bilayer of H-MoSTe (Te-Mo-S from the bottom) on H-MoSTe (S-Mo-Te from the bottom) in AbA BaB stacking, sites lettered from the bottom, anions in capitals / rev-vdW-DF2 with spin-orbit coupling (remark: not checked against measurements) / VB edge position at Γ relative to E_vac on the upper side -6.091 eV / proportion of the valence-band-edge state localised in layer 1 from the bottom 50 % / proportion of the valence-band-edge state localised in layer 2 from the bottom 50 % / E_CBM(0.59 Γ→K) − E_vac (top side) -5.207 eV / layer 1 character of the conduction-band minimum (bottom layer = 1) 50 % / layer 2 character of the conduction-band minimum (bottom layer = 1) 50 %
a bilayer of HfSSe (S-Hf-Se from the bottom) on SnS2 in AbC AcB stacking, sites lettered from the bottom, anions in capitals, strained to a common lattice / HSE06 on r2SCAN+rVV10 geometries (remark: not checked against measurements) / VB edge position at Γ relative to E_vac on the upper side -6.328 eV / proportion of the valence-band-edge state localised in layer 1 from the bottom 0.00 % / proportion of the valence-band-edge state localised in layer 2 from the bottom 100 % / vacuum-aligned CBM at M (top-side vacuum reference) -5.055 eV / layer 1 character of the conduction-band minimum (bottom layer = 1) 59 % / layer 2 character of the conduction-band minimum (bottom layer = 1) 41 %